At the PET-MAD, in a cluster expansion on structures that the potential relaxed and DFT didn't level, In3MgSr (space group I-4m2) (pair: In Mg) (remark: not scaled to DFT) shows an ordering energy from an MLIP-based cluster expansion, scaled to DFT of 62 meV atom⁻¹.
At the r2SCAN level, C3Ta2V (space group C2/m) shows a ρ of 11.79 g/cm³, a signed distance to the hull of all other phases (positive above) of 45 meV atom⁻¹, a cohesive energy (E_coh) of 7.85 eV/atom and a DOS at EF of 0.31 per eV per atom.
According to Boltzmann equation in the hybrid HSE06, Cr2O4Si (space group Fddd) (temperature: 600) has an average phonon linewidth as a percentage of frequency at 600 K from a BTE calculation at the HSE06 level of 3.06 % and a fractional contribution of the wave-like channel to κph at T = 600 K (BTE, HSE06 force constants) of 10.25 %.
According to r²SCAN+rVV10, O5Pb2W (space group P21/c) has a modulus of rigidity (G) of 19 GPa and a tensile modulus of 48 GPa.